Crystal; Space group; Theory; Result
corundum-type In2O3; R-3c; DFT (r2SCAN); nearest-neighbour In–O distance 2.13 Å
barium gallium oxide (Ba3Ga4O9); P-1; DFT (r2SCAN); "nearest-neighbour Ga–O distance 1.80 Å; nearest-neighbour Ba–O distance 2.50 Å"
BiYCaSrO6; P-1; DFT (r2SCAN); "nearest-neighbour Bi–O distance 2.09 Å; nearest-neighbour Y–O distance 2.22 Å; nearest-neighbour Ca–O distance 2.35 Å; nearest-neighbour Sr–O distance 2.49 Å"
francium lead fluoride (FrPb2F5); I4/mmm; r2SCAN+rVV10; "nearest-neighbour Pb–F distance 2.34 Å; nearest-neighbour Fr–F distance 3.07 Å"
nickel phosphide (Ni12P5); I4/m; DFT (r2SCAN); nearest-neighbour Ni–P distance 2.20 Å
alpha-Rh2As; -; DFT (r2SCAN); nearest-neighbour Rh–As distance 2.46 Å
yttrium titanium oxide (YTi2O5); Pmmn; r2SCAN+U; "nearest-neighbour Ti–O distance 1.78 Å; nearest-neighbour Y–O distance 2.32 Å"
lead oxide (PbO); P6_3mc; r2SCAN+rVV10; nearest-neighbour Pb–O distance 2.24 Å
rock-salt YSe; -; DFT (r2SCAN); nearest-neighbour Y–Se distance 2.88 Å
FeTe2O5Br; P21/c; r2SCAN+U+rVV10; "nearest-neighbour Te–O distance 1.86 Å; nearest-neighbour Fe–O distance 1.91 Å; nearest-neighbour Te–Br distance 2.56 Å"
ScSBr; Pmmn; r2SCAN+rVV10; "nearest-neighbour Sc–S distance 2.56 Å; nearest-neighbour Sc–Br distance 2.65 Å"
V5La4Si4O22; P-1; r2SCAN+U; "nearest-neighbour Si–O distance 1.59 Å; nearest-neighbour V–O distance 1.96 Å; nearest-neighbour La–O distance 2.44 Å"
barium copper chromium fluoride (Ba2Cu2CrF12); P-1; DFT (r2SCAN); "nearest-neighbour Cu–F distance 1.85 Å; nearest-neighbour Cr–F distance 1.86 Å; nearest-neighbour Ba–F distance 2.70 Å"
CuBS2; I-42d; DFT (r2SCAN); "nearest-neighbour B–S distance 1.95 Å; nearest-neighbour Cu–S distance 2.26 Å"
silver tin phosphide (Ag3SnP7); P2_1/m; DFT (r2SCAN); "P–P nearest-neighbor distance 2.19 Å; nearest-neighbour Ag–P distance 2.49 Å; nearest-neighbour Sn–P distance 2.62 Å"
PaRbH2Cl8; P-1; r2SCAN+rVV10; "nearest-neighbour H–Cl distance 1.30 Å; nearest-neighbour Pa–Cl distance 2.53 Å; nearest-neighbour Rb–Cl distance 3.43 Å"